{"compound": "LuP3O9", "space_group": "Cc, No. 9", "method": "r²SCAN", "remark": "signs depend on the cell's orientation", "linear electro-optic coefficient r42 [pm/V]": -0.81, "linear electro-optic coefficient r23 [pm/V]": -0.77, "linear electro-optic coefficient r33 [pm/V]": 0.35, "linear electro-optic coefficient r11 [pm/V]": -0.34, "linear electro-optic coefficient r13 [pm/V]": 0.32, "linear electro-optic coefficient r21 [pm/V]": -0.18}
{"compound": "BeSnN2", "space_group": "Pna2_1, No. 33", "method": "r²SCAN", "remark": "signs depend on the cell's orientation", "linear electro-optic coefficient r33 [pm/V]": -1.99, "linear electro-optic coefficient r13 [pm/V]": 1.22, "linear electro-optic coefficient r51 [pm/V]": 0.73, "linear electro-optic coefficient r23 [pm/V]": 0.45, "linear electro-optic coefficient r42 [pm/V]": 0.30}